- K2SrCdBiSb (Pmc21): r2SCAN+rVV10 average net Bader charge per K atom 0.72 e, average net Bader charge per Sr atom 1.40 e, average net Bader charge per Cd atom 0.09 e, average net Bader charge per Bi atom -1.37 e, average net Bader charge per Sb atom -1.55 e
- CsLuNiSe3 (P21/m): r2SCAN+rVV10 average net Bader charge per Cs atom 0.80 e, average net Bader charge per Lu atom 1.90 e, average net Bader charge per Ni atom 0.51 e, average net Bader charge per Se atom -1.07 e
- C₂H₁₀F₇N₂Ta (C2/c): r2SCAN+rVV10 average net Bader charge per N atom -1.15 e, average net Bader charge per H atom 0.35 e, average net Bader charge per Ta atom 3.29 e, average net Bader charge per C atom 0.31 e, average net Bader charge per F atom -0.73 e
- Ni₇Tb₃B₂ (P6₃/mmc): r2SCAN average net Bader charge per Tb atom 1.38 e, average net Bader charge per Ni atom -0.49 e, average net Bader charge per B atom -0.35 e
- Fe₃Ba₄S₆F₄ (Pnma): r2SCAN average net Bader charge per Ba atom 1.62 e, average net Bader charge per Fe atom 1.18 e, average net Bader charge per S atom -1.10 e, average net Bader charge per F atom -0.85 e
- Sr2PdScO6 (P21/c): r2SCAN average net Bader charge per Sr atom 1.63 e, average net Bader charge per Pd atom 1.65 e, average net Bader charge per Sc atom 2.06 e, average net Bader charge per O atom -1.16 e
- chromium disilicide (I4/mmm): r2SCAN average net Bader charge per Cr atom 0.37 e, average net Bader charge per Si atom -0.18 e
- U₂CuLiO₂Se₂ (P4̄m2): r2SCAN average net Bader charge per Li atom 0.87 e, average net Bader charge per Cu atom 0.24 e, average net Bader charge per U atom 2.06 e, average net Bader charge per O atom -1.35 e, average net Bader charge per Se atom -1.26 e
- SmTlSe₂ (R3̄m): r2SCAN+rVV10 average net Bader charge per Tl atom 0.57 e, average net Bader charge per Sm atom 1.86 e, average net Bader charge per Se atom -1.21 e
- VNb₃Ba₄O₁₂ (Im3̄m): r2SCAN+U average net Bader charge per Ba atom 1.58 e, average net Bader charge per Nb atom 2.66 e, average net Bader charge per V atom 1.71 e, average net Bader charge per O atom -1.33 e
- PdRbPS₄ (I4/mcm): r2SCAN+rVV10 average net Bader charge per Rb atom 0.84 e, average net Bader charge per Pd atom 0.39 e, average net Bader charge per P atom 1.52 e, average net Bader charge per S atom -0.69 e
- ZrCr₂Na₃S₆ (C2/m): r2SCAN average net Bader charge per Na atom 0.86 e, average net Bader charge per Cr atom 1.36 e, average net Bader charge per Zr atom 2.20 e, average net Bader charge per S atom -1.25 e
- ZnCuPd₆ (P4/mmm): r2SCAN average net Bader charge per Pd atom -0.15 e, average net Bader charge per Cu atom 0.32 e, average net Bader charge per Zn atom 0.59 e
- Sn₆Ru₃Ba (Cmcm): r2SCAN average net Bader charge per Ba atom 1.26 e, average net Bader charge per Ru atom -0.73 e, average net Bader charge per Sn atom 0.15 e
- Nb₄GeB₂As (P6̄m2): r2SCAN average net Bader charge per Nb atom 1.27 e, average net Bader charge per Ge atom -0.85 e, average net Bader charge per B atom -1.59 e, average net Bader charge per As atom -1.07 e
- CuRhZr (Imm2): r2SCAN average net Bader charge per Zr atom 1.59 e, average net Bader charge per Rh atom -1.15 e, average net Bader charge per Cu atom -0.44 e
- AlMg₁₆Sr₂ (R3m): r2SCAN average net Bader charge per Sr atom 1.28 e, average net Bader charge per Al atom -2.19 e
- SrCa12Ag6 (Im-3): r2SCAN average net Bader charge per Sr atom -2.57 e, average net Bader charge per Ca atom 1.14 e, average net Bader charge per Ag atom -1.85 e
- cobalt (P6/mmm): r2SCAN average net Bader charge per Co atom 0.00 e
- AlAsBr₆ (C2/m): r2SCAN+rVV10 average net Bader charge per Al atom 2.35 e, average net Bader charge per As atom 1.04 e, average net Bader charge per Br atom -0.57 e
- Hf₈C₃N₃S₂ (P3̄m1): r2SCAN average net Bader charge per Hf atom 1.92 e, average net Bader charge per C atom -2.14 e, average net Bader charge per N atom -2.02 e, average net Bader charge per S atom -1.45 e
- Zn₆CaSr₅ (Cmmm): r2SCAN average net Bader charge per Sr atom 1.23 e, average net Bader charge per Ca atom 1.29 e, average net Bader charge per Zn atom -1.24 e
- In₃Au₃Sb (R3̄): r2SCAN average net Bader charge per Au atom -0.81 e, average net Bader charge per In atom 0.71 e, average net Bader charge per Sb atom 0.30 e
- Al₂Nb₅C₃ (R3̄m): r2SCAN average net Bader charge per Nb atom 1.20 e, average net Bader charge per Al atom -0.25 e, average net Bader charge per C atom -1.83 e
- NiAs₂O₆ (P3̄1m): r2SCAN+U average net Bader charge per Ni atom 1.45 e, average net Bader charge per As atom 2.90 e, average net Bader charge per O atom -1.21 e
- dihafnium nitride (P3̄m1): r2SCAN average net Bader charge per N atom -1.97 e
- GaZn₆CuBa₂ (R3̄m): r2SCAN average net Bader charge per Ba atom 1.19 e, average net Bader charge per Cu atom -0.52 e, average net Bader charge per Zn atom -0.21 e, average net Bader charge per Ga atom -0.60 e
- Pt₃IrSi₄ (Pm): r2SCAN average net Bader charge per Ir atom -1.35 e, average net Bader charge per Pt atom -1.17 e, average net Bader charge per Si atom 1.22 e
- Co3SnO8 (P63mc): r2SCAN+U average net Bader charge per Co atom 1.68 e, average net Bader charge per Sn atom 2.59 e, average net Bader charge per O atom -0.95 e
- Ba4Ag2Zn (I4/mmm): r2SCAN average net Bader charge per Ba atom 1.00 e, average net Bader charge per Ag atom -1.35 e, average net Bader charge per Zn atom -1.31 e
- Al₂Ru₃Ce₅ (R3): r2SCAN average net Bader charge per Ce atom 1.02 e, average net Bader charge per Ru atom -2.20 e, average net Bader charge per Al atom 0.75 e
- Ti₈C₅ (R3̄m): r2SCAN average net Bader charge per Ti atom 1.29 e, average net Bader charge per C atom -2.06 e